r2SCAN+rVV10 gives Al3 Cu4 Mo1 (No. 123) (fixed MoRu4Al3 cell) a net magnetic moment of 0.16 μB/atom.

TASK predicts that Ga1 I4 Mo1 O1 (No. 5) has a net magnetic moment of 0.14 μB/atom.